Simulation summary

Calculations on Al substituting for Sn adjacent to Zn substituting for Sn in rutile SnO$_{2}$ (charge -2, spin 1/2, about Cs symmetry, nucleus: Sn with 6 O at 1.99 to 2.15 Å, 2.15 Å from the atom with the most spin) with hybrid DFT (HSE06) (remark: the isotropic part lacks core polarization) yield an isotropic ¹¹⁹Sn hyperfine coupling a of 160 MHz and an axial ¹¹⁹Sn hyperfine coupling b (A∥ = a + 2b) of 8.12 MHz.